Formula & Space group & System & Theory & Average volume per atom [Å³/atom] \\
\hline
Al$_{3}$NPAs & P3m1 & -1.6% biaxial strain in the (0001) plane & PBE & 17.6 \\
Zn$_{2}$SSe & P-4m2 & -1% uniaxial strain along [100] & Stillinger-Weber (force field) & 21.4 \\